Simulation summary

Formula; Symmetry; Functional; Average distance from the Lu site to its 8 nearest neighbors [angstrom]
lutetium tantalate; P2/c; PBE; 2.434